Simulation summary

| Compound | Functional | Remark | Result |
|---|---|---|---|
| protolytic elimination of H2 from SiH2Cl2 + CH3CH(CH3)OH to form SiHCl2OCH(CH3)2 in the gas phase | CCSD(T)//ωB97X-D3(BJ) | the same calculation in ωB97M-V missed its lab check on activation energies | 298 K activation enthalpy for the singlet channel measured from the separated-reactant asymptote 110.3 kJ/mol |
| gas-phase reaction Ti(NMe2)4 + NH3 → Ti(NH2)(NMe2)3 + HNMe2 | ωB97M-V//PBE0-D3(BJ) | not checked against measurements; the barrier from the reactants' complex may be much higher | single-step enthalpy barrier at 298 K from separated reactants 55.0 kJ/mol; ΔG‡ (298 K, 1 bar), one step, relative to separated reactants 102 kJ/mol; ΔG‡ (500 K, 1 bar), one step, relative to separated reactants 133 kJ/mol; ΔG‡ (700 K, 1 bar), one step, relative to separated reactants 162 kJ/mol |